First-principles data

Q: What does r2SCAN + T-matrix and Boltzmann transport give for substitutional lead on the silicon site in 3C-carborundum (space group No. 216) (uncharged) (remark: this method missed its lab check)?
A: The lattice heat conductivity for 1 × 10¹⁷ defects per cubic centimetre at 300 K is 499 W/mK, the kL (300 K, defect conc. 1e18 cm⁻³) is 470 W/mK, the phonon contribution to the thermal conductivity at 300 K with 1 × 10¹⁹ defects per cm³ is 368 W/mK and the kph (300 K, defect conc. 1e20 cm⁻³) is 174 W/mK.

Task: estimate the HSE06 (partly with r2SCAN force constants) + T-matrix and Boltzmann transport result for substitutional iron on the indium site in zinc-blende indium monoarsenide (neutral defect with 5 unpaired electrons, concentration 1 × 10²⁰ cm⁻³) (remark: the same calculation in r2SCAN missed its lab check; leaves out scattering by the defect's spin or reorientation).
Answer: lattice thermal conductivity κL at 300 K in the mass-only approximation for defect scattering 23.8 W/mK and LTC at 300 K with the defect modelled solely by changes in interatomic force constants 22.6 W/mK

Task: estimate the PBEsol (partly with r2SCAN force constants) + T-matrix and Boltzmann transport result for substitutional copper on the gallium site in wurtzite gallium mononitride (space group No. 186) (q = -1, S = 1/2, no electron-phonon scattering, defect density 1e20 cm⁻³, orientational average) (remark: the same calculation in r2SCAN missed its lab check on dopants that give free carriers; leaves out scattering by the defect's spin or reorientation; sensitive to a small gap between the defect's levels).
Answer: lattice thermal conductivity κL at 300 K in the mass-only approximation for defect scattering 221 W/mK

Task: estimate the PBEsol (partly with r2SCAN force constants) + T-matrix and Boltzmann transport result for substitutional boron on the arsenic site in zinc-blende gallium monoarsenide (defects of charge -2, ignoring scattering from mobile carriers) (remark: the same calculation in r2SCAN missed its lab check on dopants that give free carriers; the defect's scattering is probably a little low).
Answer: lattice heat conductivity for 1 × 10¹⁷ defects per cubic centimetre at 300 K 35.9 W/mK, kL (300 K, defect conc. 1e18 cm⁻³) 35.8 W/mK, phonon contribution to the thermal conductivity at 300 K with 1 × 10¹⁹ defects per cm³ 34.5 W/mK, kph (300 K, defect conc. 1e20 cm⁻³) 27.6 W/mK and lattice thermal conductivity at 300 K for a defect concentration of 1 × 10²¹ cm⁻³ 14.3 W/mK

Task: estimate the PBEsol (partly with r2SCAN force constants) + T-matrix and Boltzmann transport result for substitutional phosphorus on the magnesium site in rock-salt magnesium monoxide ([defect] = 1×10²⁰ cm⁻³, q = +1, ignoring scattering from mobile carriers) (remark: the same calculation in r2SCAN missed its lab check on dopants that give free carriers).
Answer: lattice thermal conductivity κL at 300 K in the mass-only approximation for defect scattering 53.3 W/mK

Task: estimate the r2SCAN + T-matrix and Boltzmann transport result for Ni on Sn's site in rutile SnO2 (space group P42/mnm) (neutral, 1e20 defects/cm³) (remark: this method missed its lab check).
Answer: phonon thermal conductivity normal to the c-axis at 300 K 34.4 W/mK and lattice thermal conductivity along the c axis at 300 K 48.0 W/mK

Task: estimate the HSE06 (partly with r2SCAN force constants) + T-matrix and Boltzmann transport result for the iron interstitial in diamond (carbon) (defects of charge -2, ignoring scattering from mobile carriers) (remark: the same calculation in r2SCAN missed its lab check on dopants that give free carriers; rough, as it's largely extrapolated to long waves; from a small supercell, whose images affect the defect strongly).
Answer: lattice thermal conductivity at 300 K for a defect concentration of 1 × 10²¹ cm⁻³ 154 W/mK

Task: estimate the HSE06 (partly with r2SCAN force constants) + T-matrix and Boltzmann transport result for Li on Ge's site in diamond-cubic Ge (space group Fd-3m) (charge -1, 2 unpaired electrons, no free-carrier scattering, 1e20 defects/cm³) (remark: the same calculation in r2SCAN missed its lab check on dopants that give free carriers; leaves out scattering by the defect's spin or reorientation; rough, as its electronic state depends on the k-points; rough, as an atom is too loosely held to be harmonic).
Answer: lattice thermal conductivity κL at 300 K in the mass-only approximation for defect scattering 56.1 W/mK and LTC at 300 K with the defect modelled solely by changes in interatomic force constants 23.0 W/mK

Task: estimate the PBEsol (partly with r2SCAN force constants) + T-matrix and Boltzmann transport result for substitutional germanium on the phosphorus site in 3C-gallium monophosphide (defects of charge -1, ignoring scattering from mobile carriers) (remark: the same calculation in r2SCAN missed its lab check on dopants that give free carriers; the defect's scattering is probably a little low).
Answer: lattice heat conductivity for 1 × 10¹⁷ defects per cubic centimetre at 300 K 96.8 W/mK, kL (300 K, defect conc. 1e18 cm⁻³) 95.2 W/mK, phonon contribution to the thermal conductivity at 300 K with 1 × 10¹⁹ defects per cm³ 84.1 W/mK, kph (300 K, defect conc. 1e20 cm⁻³) 53.4 W/mK and lattice thermal conductivity at 300 K for a defect concentration of 1 × 10²¹ cm⁻³ 25.8 W/mK

Q: What does r2SCAN + T-matrix and Boltzmann transport give for Cu on In's site in zinc-blende InP (space group F-43m) (charge -2, no free-carrier scattering) (remark: this method missed its lab check on dopants that give free carriers; the defect's scattering is probably a little low; the change in the bonds probably reaches beyond the atoms calculated)?
A: The lattice heat conductivity for 1 × 10¹⁷ defects per cubic centimetre at 300 K is 64.2 W/mK, the kL (300 K, defect conc. 1e18 cm⁻³) is 63.6 W/mK, the phonon contribution to the thermal conductivity at 300 K with 1 × 10¹⁹ defects per cm³ is 58.8 W/mK, the kph (300 K, defect conc. 1e20 cm⁻³) is 39.2 W/mK and the lattice thermal conductivity at 300 K for a defect concentration of 1 × 10²¹ cm⁻³ is 18.1 W/mK.

Task: estimate the r2SCAN + T-matrix and Boltzmann transport result for Pt on Al's site in wurtzite AlN (space group P63mc) (neutral, 3 unpaired electrons, 1e20 defects/cm³, averaged over directions) (remark: this method missed its lab check; leaves out scattering by the defect's spin or reorientation).
Answer: phonon thermal conductivity kph at 300 K for a Casimir length of 20 nm 29.5 W/mK, phonon thermal conductivity kph at 300 K for a Casimir length of 100 nm 62.7 W/mK and phonon thermal conductivity kph at 300 K for a Casimir length of 1000 nm 95.5 W/mK

Q: What does HSE06 (partly with r2SCAN force constants) + T-matrix and Boltzmann transport give for substitutional cobalt on the aluminum site in zinc-blende aluminium arsenide (space group No. 216) (q = -1, S = 3/2, without phonon–carrier scattering, n_def = 1×10²⁰ cm⁻³) (remark: the same calculation in r2SCAN missed its lab check on dopants that give free carriers; leaves out scattering by the defect's spin or reorientation)?
A: The lattice thermal conductivity κL at 300 K in the mass-only approximation for defect scattering is 73.0 W/mK.

Q: What does HSE06 (partly with r2SCAN force constants) + T-matrix and Boltzmann transport give for interstitial Pt in diamond cubic Si (space group Fd-3m) (neutral) (remark: the same calculation in r2SCAN missed its lab check; from a small supercell, whose images affect the defect strongly; rough, as an atom is too loosely held to be harmonic)?
A: The lattice heat conductivity for 1 × 10¹⁷ defects per cubic centimetre at 300 K is 172 W/mK, the kL (300 K, defect conc. 1e18 cm⁻³) is 161 W/mK, the phonon contribution to the thermal conductivity at 300 K with 1 × 10¹⁹ defects per cm³ is 124 W/mK and the kph (300 K, defect conc. 1e20 cm⁻³) is 55.9 W/mK.

Q: What does PBEsol (partly with r2SCAN force constants) + T-matrix and Boltzmann transport give for substitutional gold on the zinc site in IGZO (space group No. 160) (ordered host, defect charge +1, defect density 1E20/cm³, carrier scattering of phonons omitted, direction-averaged) (remark: the same calculation in r2SCAN missed its lab check on dopants that give free carriers; the real, disordered material conducts heat much less well)?
A: The lattice thermal conductivity κL at 300 K in the mass-only approximation for defect scattering is 17.8 W/mK.

Task: estimate the HSE06 (partly with r2SCAN force constants) + T-matrix and Boltzmann transport result for substitutional antimony on the beryllium site in wurtzite beryllium monoxide (space group No. 186) (charge state +1, free-carrier scattering neglected, directionally averaged) (remark: the same calculation in r2SCAN missed its lab check on dopants that give free carriers; the defect's scattering is probably a little low).
Answer: lattice heat conductivity for 1 × 10¹⁷ defects per cubic centimetre at 300 K 381 W/mK, kL (300 K, defect conc. 1e18 cm⁻³) 370 W/mK, phonon contribution to the thermal conductivity at 300 K with 1 × 10¹⁹ defects per cm³ 297 W/mK, kph (300 K, defect conc. 1e20 cm⁻³) 115 W/mK and lattice thermal conductivity at 300 K for a defect concentration of 1 × 10²¹ cm⁻³ 20.6 W/mK

Task: estimate the PBEsol (partly with r2SCAN force constants) + T-matrix and Boltzmann transport result for C on O's site in bixbyite In2O3 (space group Ia-3) (charge +4, C relaxed off the site, like an interstitial beside a vacancy, no free-carrier scattering, 1e20 defects/cm³) (remark: the same calculation in r2SCAN missed its lab check on dopants that give free carriers; the change in the bonds probably reaches beyond the atoms calculated; rough, as an atom is too loosely held to be harmonic).
Answer: lattice thermal conductivity κL at 300 K in the mass-only approximation for defect scattering 12.8 W/mK

Task: estimate the HSE06 (partly with r2SCAN force constants) + T-matrix and Boltzmann transport result for substitutional nitrogen on the oxygen site in monoclinic zirconium(IV) oxide (threefold-coordinated O site, -1 charge state, free-carrier scattering neglected, directionally averaged) (remark: the same calculation in r2SCAN missed its lab check on dopants that give free carriers; the defect's scattering is probably a little low; the host's anharmonic force constants fit less well than usual).
Answer: lattice heat conductivity for 1 × 10¹⁷ defects per cubic centimetre at 300 K 11.1 W/mK, kL (300 K, defect conc. 1e18 cm⁻³) 11.1 W/mK, phonon contribution to the thermal conductivity at 300 K with 1 × 10¹⁹ defects per cm³ 11.1 W/mK, kph (300 K, defect conc. 1e20 cm⁻³) 10.8 W/mK and lattice thermal conductivity at 300 K for a defect concentration of 1 × 10²¹ cm⁻³ 9.33 W/mK

Q: What does r2SCAN + T-matrix and Boltzmann transport give for substitutional sulfur on the oxygen site in beta-gallium sesquioxide (three-coordinate oxygen site adjoining two Ga-centered octahedra, 1 × 10^20 neutral defects per cm³, a > c > b setting) (remark: this method missed its lab check)?
A: The κL along a at 300 K is 13.6 W/mK, the lattice thermal conductivity along the b axis at 300 K is 21.1 W/mK and the phonon thermal conductivity normal to the (001) plane at 300 K is 17.5 W/mK.

Q: What does PBEsol (partly with r2SCAN force constants) + T-matrix and Boltzmann transport give for Sb on Al's site in zinc-blende AlP (space group F-43m) (charge +2, no free-carrier scattering, 1e20 defects/cm³) (remark: the same calculation in r2SCAN missed its lab check on dopants that give free carriers; the defect's scattering is probably a little low)?
A: The phonon thermal conductivity kph at 300 K for a Casimir length of 20 nm is 8.92 W/mK, the phonon thermal conductivity kph at 300 K for a Casimir length of 100 nm is 16.3 W/mK and the phonon thermal conductivity kph at 300 K for a Casimir length of 1000 nm is 24.8 W/mK.

Task: estimate the HSE06 (partly with r2SCAN force constants) + T-matrix and Boltzmann transport result for the hydrogen interstitial in cubic boron monoarsenide (uncharged, spin moment 1 μB per defect, 1e20 defects per cm³) (remark: the same calculation in r2SCAN missed its lab check; leaves out scattering by the defect's spin or reorientation; from a small supercell, whose images affect the defect strongly; rough, as an atom is too loosely held to be harmonic).
Answer: phonon thermal conductivity kph at 300 K for a Casimir length of 20 nm 20.3 W/mK, phonon thermal conductivity kph at 300 K for a Casimir length of 100 nm 58.6 W/mK and phonon thermal conductivity kph at 300 K for a Casimir length of 1000 nm 124 W/mK